crystal	method	remark	vacuum WF of the gate electrode with the dielectric removed [eV]	unrelaxed W$_{sep}$ [J/m²]
ZrO$_{2}$ covered by Bi$_{3}$Co	r2SCAN	a learned potential made the glass	4.05	0.161
Ir3Hf on amorphous ZrO2	r2SCAN	a learned potential made the glass	4.09	3.14
BaTa on amorphous Al2O3	r2SCAN	a learned potential made the glass	2.32	2.15
HfO$_{2}$ covered by Ir$_{3}$W	r2SCAN	a learned potential made the glass	4.87	2.14
ZrO$_{2}$ covered by Ir$_{3}$Ru	r2SCAN	a learned potential made the glass	4.95	2.13
HfO$_{2}$ covered by Hf$_{3}$Ta	r2SCAN	a learned potential made the glass	3.53	4.12
HfO$_{2}$ covered by Cr$_{3}$W	r2SCAN	a learned potential made the glass	4.12	3.18
Al$_{2}$O$_{3}$ covered by Pb	r2SCAN	a learned potential made the glass	3.84	0.256
Pt3Fe on amorphous Al2O3	r2SCAN	a learned potential made the glass	5.21	1.42
HfO$_{2}$ covered by HfPd	r2SCAN	a learned potential made the glass	3.70	2.97
HfO$_{2}$ covered by Cr$_{3}$Rh	r2SCAN	a learned potential made the glass	4.10	2.68
ZrO$_{2}$ covered by ScY	r2SCAN	a learned potential made the glass	3.09	4.82